Computed values

r2SCAN predicts that TaNb3B4 in Cm has a mean distance from the Ta site to its 7 nearest neighbours of 2.435 Å. PBEsol gives beta-TaNO a mean distance from the Ta site to its 7 nearest neighbours of 2.088 Å.